Simulation summary

At the r²SCAN level, neutral V_Cu in tetragonal LaCu2O4 [I41/a, tetragonal] (28-atom supercell) shows an average outward displacement of the defect's nearest neighbors of 0.286 Å and a maximum change in position of a host atom of 0.369 Å.
At the GGA-PBEsol level, a film, in (101) orientation, of Pd4Si (~9 Å thick, outermost Pd replaced by Ag) shows a nearest-neighbor distance averaged over all atoms of 2.383 Å, a height difference Δz between the highest and lowest atoms of 8.076 Å and a shortest interatomic distance between a substituted site and the remainder of the film of 2.524 Å.
At the HSE level, a (100) slab of tetragonal ScGeO [P4/nmm, tetragonal] (3.7 Å thick) (remark: doubtful: it includes the strain energy of another functional's geometry) shows an E_surf of 0.89 J/m^2.
At the PBEsol+DMFT level, Ta_V (next to 3 N) in trigonal V8Ga2C3N3 [P-3m1, trigonal] (dopant: Ta, 12.5%) shows a maximum dynamically screened moment of a d shell in the paramagnetic state of 0.537 μB and an instantaneous d-shell moment (maximum over sites) of 1.866 μB.
According to r²SCAN, monoclinic La4ZnCd2HgSi4 [C2, monoclinic] has an electronic density of states near the Fermi level (within about 0.4 eV) of 0.545 states/eV per atom.
According to HSE, Ge_Si in monoclinic Hg4SiSe6 [Cc, monoclinic] (1 of 4 replaced) has a ΔE_sub of 0.70 eV.
According to v2-sregTM, the (010) surface of MgRhSi2 [Cmcm] (13.4 Å film) has a workfunction of 3.76 eV.
At the HSE level, monoclinic SrAg6Zn6 [C2/m, monoclinic] shows an electronic density of states near the Fermi level (within about 0.4 eV) of 0.284 states/eV per atom.
According to r²SCAN, a (11-20) slab of rhombohedral Co4Pd [R-3m, rhombohedral] (5.1 Å thick) (remark: doubtful) has a spin polarization near E_F of -54.10 %.
At the HLE16 level, neutral V_Zn in tetragonal Zn2SnSe4 [P-42m, tetragonal] (28-atom supercell) shows a total spin moment m_s of the cell of 2 μB and a largest on-site spin moment of 0.359 μB.
At the TM level, monoclinic TaWS2Se2 [Cm, monoclinic] (remark: doubtful: it includes the strain energy of another functional's geometry) shows a ΔH_f of -0.87 eV atom⁻¹.
According to HSE, a neutral F vacancy (next to 1 Li, 1 Na and 2 Y) in NaLiY2F8 [Cmcm] (24-atom cell, from the pure elements) has a formation enthalpy of 6.76 eV.
At the optB88-vdW level, neutral V_Tl in trigonal KTlAu2Te2 [P-3m1, trigonal] (relative to the pure elements, supercell of 24 atoms) (remark: doubtful: it includes the strain energy of another functional's geometry) shows a formation enthalpy of 1.13 eV.
At the GGA-PBEsol level, the (110) surface of V8Au [I4/mmm] (12.5 Å film) shows a workfunction of 4.75 eV.
According to HSE, fergusonite LuNbO4 [C2/c, monoclinic] has a calculated maximum bandgap in the neighbourhood of the Fermi energy of 5.306 eV and a calculated energy separation between the highest filled and lowest empty states of 5.306 eV.
At the HSE level, a (100) slab of orthorhombic Na4LiI5 [Immm, orthorhombic] (4.4 Å thick) shows an IP of 6.57 eV.
At the vdW-DF2 level, a (11-20) slab of trigonal In4P2AsSb [P3m1, trigonal] (10.7 Å thick) shows an E_vac − E_CBM of 4.57 eV.
According to r²SCAN, V substituting for W (site 5 of 5) in W5MoIr5Cu [Pm] (1 in 10) has a ΔE_sub of -0.46 eV.
At the GGA-PBEsol level, Bi_In in monoclinic Sc3In2Te6 [C2/m, monoclinic] (1 of 6 replaced) shows an electronic density of states near the Fermi level (within about 0.4 eV) of 0.177 states/eV per atom.
At the r2SCAN+D3(BJ) level, Sb substituting for As in Be2Si2P3As [C2] (1 in 6) shows a ΔE_sub of 1.14 eV.
According to PET-MAD-S 1.6 (machine-learned potential), tetragonal Mg8HfZr3Pb4 [I4/mmm, tetragonal] has a G_VRH of 35.98 GPa, a VRH Young's modulus of 89.54 GPa, a frequency of the highest optical mode at Γ in the computed cell of 279.3 cm⁻¹, an enthalpy of mixing ΔH_mix from the P4/mmm end members Mg2HfPb and Mg2ZrPb of 0.088 meV atom⁻¹, a Poisson's ratio ν_H in the Hill approximation of 0.244 and a longitudinal wave velocity of the polycrystalline aggregate of 3.935 km/s.
According to rev-vdW-DF2, rhombohedral Ge6AsNO8F6 [R3, rhombohedral] has a ΔH_f of -1.48 eV atom⁻¹.
At the r²SCAN level, Pb substituting for Tl in PdAgTl2Cl6 [Fm-3m] (1 in 8) shows an electronic density of states near the Fermi level (within about 0.4 eV) of 0.261 states/eV per atom.
At the rVV10 level, neutral V_Hf (site 1 of 3) in trigonal Hf3TiS2Se6 [P3m1, trigonal] (48-atom supercell) (remark: doubtful) shows a total spin moment m_s of the cell of 0.169 μB and a largest on-site spin moment of 0.023 μB.